* SnSi3C2Ge2 [P3m1], -2% biaxial strain in the (0001) plane: LDA out-of-plane strain ε⊥ for the (0001) orientation 0.873 %
* ZrSn₃S₄Se₄ [P3m1], -1.2% (0001) biaxial strain: PBE+D3(BJ) out-of-plane strain ε⊥ for the (0001) orientation 0.831 %
* Sc₂InN₃ [P3̄m1], +2% (0001) biaxial strain: LDA out-of-plane strain ε⊥ for the (0001) orientation -1.109 %
* hexagonal LaCl3 [P63/m], -2.4% biaxial strain in the (0001) plane: PBEsol out-of-plane strain ε⊥ for the (0001) orientation 2.088 %
* CdZn₂S₃ [P3m1], -1.2% (0001) biaxial strain: PBE out-of-plane strain ε⊥ for the (0001) orientation 0.797 %
* ZrMoN2 [P-6m2], -0.75% biaxial strain in the (0001) plane: PBEsol out-of-plane strain ε⊥ for the (0001) orientation 0.425 %
* SrLiSn [P63/mmc], +0.5% biaxial strain in the (0001) plane: PBEsol out-of-plane strain ε⊥ for the (0001) orientation -0.275 %
* WHfS₂Te₂ [P6̄m2], -3% (0001) biaxial strain: rev-vdW-DF2 (remark: doubtful) out-of-plane strain ε⊥ for the (0001) orientation 1.810 %
* Mg₄TeSe₃ [R3m], -2% (0001) biaxial strain: PBE out-of-plane strain ε⊥ for the (0001) orientation 1.519 %
* RuNi2AgAl4 [R-3m], +2.4% biaxial strain in the (0001) plane: PBE out-of-plane strain ε⊥ for the (0001) orientation -1.647 %
* Ge₂Bi₂Te₅ [R3m], -1% (0001) biaxial strain: rev-vdW-DF2 out-of-plane strain ε⊥ for the (0001) orientation 0.868 %
* gamma-InSe, +0.5% (0001) biaxial strain: PBE+D3(BJ) out-of-plane strain ε⊥ for the (0001) orientation -0.428 %
* Au₄InAg [R3], +1% (0001) biaxial strain: PBEsol out-of-plane strain ε⊥ for the (0001) orientation -1.145 %
* AlBN2 [P3m1], -3% biaxial strain in the (0001) plane: PBEsol out-of-plane strain ε⊥ for the (0001) orientation 1.037 %
* Li₂Fe₃TeO₈ [P6₃mc], +4.5% (0001) biaxial strain: PBE out-of-plane strain ε⊥ for the (0001) orientation -3.048 %
* TiS₂ [P3̄m1], +3% (0001) biaxial strain: PBE+D3(BJ) out-of-plane strain ε⊥ for the (0001) orientation -1.143 %